Calculated properties

Compound & Symmetry & Case & Method & Remark & Defect formation energy [eV] \\
\hline
IrAl & P3m1 & neutral Ir monovacancy (V_Ir) (site 2 of 4), Al-rich chemical potentials, 32 atoms per supercell, biaxial ε_∥ = -3% in (0001) & r²SCAN & doubtful: it includes the strain energy of another functional's geometry & 0.46 \\
Cd5Se4Te & Cm & neutral Se vacancy (site 1 of 4), 30-atom cell, from the pure elements & MACE-MPA-0 (machine-learned potential) & - & 2.68 \\
HfTiS4 & Pc & neutral Hf-on-Ti antisite, 24-atom cell, from the pure elements & GGA-PBE & - & -0.99 \\
Co3NiSi8 & C2/m & neutral Co monovacancy (V_Co) (site 2 of 2), 36-atom cell, chemical potentials of the pure elements & GGA-PBEsol & - & 2.65 \\
ordered Hf0.5Zr0.5N & P-6m2 & neutral N monovacancy (V_N), 36-atom cell, chemical potentials of the pure elements & PET-OMat-S (machine-learned potential) & - & 3.43 \\
LaAgO2 & P63/mmc & neutral La-on-Ag antisite (La_Ag), 32-atom cell, chemical potentials of the pure elements & MACE-MPA-0 (machine-learned potential) & - & -2.82 \\
LiCl & Immm & neutral Cl self-interstitial (Cl_i), Cl-rich chemical potentials, 54 atoms per supercell, biaxial ε_∥ = +1.5% in (110) & WC & doubtful & 2.24 \\
ordered W0.5Mo0.5Se2 & Pmmn & neutral W-on-Mo antisite (W_Mo), 24-atom cell, chemical potentials of the pure elements & r2SCAN+D3(BJ) & - & 0.42 \\
Si2CGe & P3m1 & neutral Si-on-Ge antisite (Si_Ge) (site 1 of 2), 32-atom cell, chemical potentials of the pure elements & MS2 & doubtful: it includes the strain energy of another functional's geometry & -0.39 \\
ZnS & Imm2 & neutral S monovacancy (V_S), Zn-rich chemical potentials, 32 atoms per supercell, biaxial ε_∥ = +0.75% in (110) & GGA-PBEsol & - & 2.18 \\
Sr2CuO2Br2 & I4/mmm & neutral Br monovacancy (V_Br), 35-atom cell, chemical potentials of the pure elements & r2SCAN+D3(BJ) & doubtful: it includes the strain energy of another functional's geometry & 2.85 \\
Ga2BP3 & Cc & neutral P monovacancy (V_P) (site 1 of 3), 36-atom cell, chemical potentials of the pure elements & DFT-LDA & - & 2.97 \\
ordered W0.5Mo0.5S1.5Te0.5 & Imm2 & neutral W-on-Mo antisite (W_Mo) (site 2 of 2), 24-atom cell, chemical potentials of the pure elements & DFT-LDA & doubtful: it includes the strain energy of another functional's geometry & 0.17 \\
BiGaO3 & R3c & neutral Bi-on-Ga antisite (Bi_Ga), 30-atom cell, chemical potentials of the pure elements & PBE+D3 & doubtful: it includes the strain energy of another functional's geometry & 3.44 \\
CeAs & Fm-3m & neutral O interstitial, 32-atom cell, As-rich & GGA-PBEsol & - & -3.39 \\
Pt3Fe & P4/mmm & neutral Fe vacancy, 32-atom cell, Pt-rich & SevenNet-0 (machine-learned potential) & - & 0.57 \\
ordered Ge0.125Si0.875 & R3m & neutral Si monovacancy (V_Si) (site 6 of 7), 32-atom supercell, Ge-rich conditions & PET-OMat-S (machine-learned potential) & - & 3.44 \\
Na3Cu5O4 & Cm & neutral Cu-on-Na antisite (Cu_Na) (10-fold site), 24-atom cell, chemical potentials of the pure elements & GGA-PBEsol & - & 1.59 \\
Be5Hf & P6/mmm & neutral Be-on-Hf antisite (Be_Hf), 54-atom supercell, Be-rich conditions & SevenNet-l3i5 (machine-learned potential) & - & 0.14 \\
C15 ZrZn2 & Fd-3m & neutral Zn-on-Zr antisite (Zn_Zr), 24-atom supercell, Zr-rich conditions & DFT-LDA & doubtful: it includes the strain energy of another functional's geometry & 1.34 \\
Ti7NbN8 & C2/m & neutral N monovacancy (V_N) (site 4 of 4), 32-atom cell, chemical potentials of the pure elements & r²SCAN & doubtful: it includes the strain energy of another functional's geometry & 2.46 \\
SbAs7 & Pm & neutral As vacancy (site 4 of 7), 64-atom cell, Sb-rich & r2SCAN+D3(BJ) & doubtful: it includes the strain energy of another functional's geometry & 1.35 \\
ordered Sn0.2Ge0.8Se0.4Te0.6 & Cm & neutral Ge-on-Se antisite (Ge_Se) (site 2 of 2), 30-atom cell, chemical potentials of the pure elements & r²SCAN & doubtful & 1.63 \\
GaBP2 & R3m & neutral P-on-Ga antisite (P_Ga), 28-atom cell, chemical potentials of the pure elements & SevenNet-l3i5 (machine-learned potential) & - & -0.20 \\
Al5PAs2Sb2 & Cm & neutral As-on-Al antisite (next to 3 As and 1 Sb), 30-atom cell, from the pure elements & PET-OMAD-S (machine-learned potential) & - & 1.86 \\
ordered InP0.5Sb0.5 & P-4m2 & neutral In-on-Sb antisite (In_Sb), 32-atom cell, chemical potentials of the pure elements & DFT-LDA & doubtful: it includes the strain energy of another functional's geometry & 1.37 \\
Hf2Zr2C3N & R-3m & neutral C monovacancy (V_C) (next to 3 Hf and 3 Zr), 32-atom cell, chemical potentials of the pure elements & GGA-PBEsol & - & 1.86 \\
CaAl2CGe & P3m1 & neutral Al vacancy (4-fold site), 30-atom cell, from the pure elements & GGA-PBEsol & doubtful: it includes the strain energy of another functional's geometry & 0.80 \\
TaW2SnSe3S5 & P3m1 & neutral Se monovacancy (V_Se) (next to 3 Ta), 48-atom cell, chemical potentials of the pure elements & DFT-LDA & doubtful: it includes the strain energy of another functional's geometry & 2.38 \\
wurtzite ZnTe & - & neutral Te monovacancy (V_Te), Zn-rich chemical potentials, 36 atoms per supercell, biaxial ε_∥ = +1% in (0001) & PBE+D3(BJ) & doubtful: it includes the strain energy of another functional's geometry & 2.61 \\
Si5C2Ge3 & Cm & neutral Si vacancy (site 4 of 5), 30-atom cell, from the pure elements & r²SCAN & doubtful: a label or description may not fit the structure that was computed & 2.21 \\
Ge2SiN4 & I-42d & neutral Ge-on-Si antisite, 28-atom cell, from the pure elements & GGA-PBEsol & - & 2.48 \\